Simulation summary

compound	space group	case	theory	remark	electron effective mass m* [mₑ]	experimental value
Ga4AsPSb2	Pm	-	r2SCAN meta-GGA	doubtful: the gap is so narrow that the bands may be inverted	0.03	-
ordered Hf0.25Zr0.75O2	C222	-	DFT (PBEsol)	-	0.61	-
Ag5Cl3I2	Immm	+3% biaxial strain in the (001) plane, other dimensions held	DFT (PBE)	-	0.21	-
Fe2BiLaO6	R3	-	DFT-LDA	-	2.19	-
HfGeSi2O8	Imm2	-	DFT (PBEsol)	-	0.37	-
Ga3P2As	P3m1	+1.6% biaxial strain in the (0001) plane, other dimensions held	GLLB-SC	-	0.19	-
AlScGaInO6	Cm	-	mBJ	-	0.45	-
W4Se5Te3	P3m1	-2.25% uniaxial strain along [1-100]	PBE+D3(BJ)	doubtful: the gap is so narrow that the bands may be inverted	0.54	-
BaTi2O5	C2/m	-3% biaxial strain in the (001) plane	DFT (PBE)	-	0.80	-
ordered Sn0.5Ge2.5N4	R-3m	biaxially strained by -2.4% in the (11-20) plane, cell otherwise fixed	PBE+D3(BJ)	-	0.30	-
NaCuO	P4/mmm	-	DFT (PBE)	-	0.54	-
Mg8S7Se	P3m1	-	r2SCAN meta-GGA	-	0.27	-
Pb2OF2	C2/m	-	r2SCAN meta-GGA	-	0.60	-
B1 rubidium bromide	-	at a pressure of 1 GPa	DFT-LDA	-	0.35	-
Ba3HfTi2O9	P4mm	-	DFT (PBE)	-	0.68	-
HfTiO4	P-4m2	at 12 GPa	DFT (PBEsol)	doubtful	0.96	-
H4NF Ih	-	ε_biax = -1% in the (0001) plane	DFT-LDA	-	0.62	-
Al2Ga6TeSe7	P3m1	ε_biax = +1% in the (10-10) plane	DFT-LDA	-	0.12	-
ZnGeO2	P4mm	-	DFT-LDA	-	0.94	-
HgAgSbS3	Cc	-	DFT (PBEsol)	-	0.58	-
BaAlSiH	P3m1	-	LDA (VWN)	-	0.28	-
ordered In0.5Al1.5O3	Cm	-	DFT (PBE)	-	0.34	-
In2Li2SeS3	C2	-	DFT (PBEsol)	-	0.26	-
ordered GaP0.25As0.75	Amm2	ε_biax = +3% in the (001) plane	r2SCAN meta-GGA	-	0.06	GaP0.25As0.75 (alloy, F-43m): electron mass 0.15 m_e (5.7e+18 carriers per cm³, 300 K, n-type, reflectivity and Faraday rotation)
ordered Hg0.25Zn0.75Te	Amm2	uniaxially strained by -3% along [010], zero transverse strain	DFT (PBEsol)	-	0.06	-
TiZrBa2O6	P4/mmm	ε_biax = -1.5% in the (001) plane	optB88-vdW	-	0.64	-
TaSbO5	I4mm	at a pressure of 2.5 GPa	r2SCAN meta-GGA	doubtful	1.22	-
2H-carborundum	-	uniaxially strained by -1.5% along [0001], zero transverse strain	WC	-	0.35	unstrained SiC (α, P63mc): electron mass 0.62 m_e (weighted average over directions)
PbCd2SSe2	I-4m2	-	DFT-LDA	-	0.24	-
InScO3	R32	ε_biax = +1% in the (0001) plane	revPBE	-	0.36	-
Al2Zn2O5	P63/mmc	at a pressure of 8 GPa	PBEsol+D3(BJ)	-	0.33	-
ordered Hf0.5Zr0.5S2	P4/nbm	-	DFT-LDA	-	0.50	-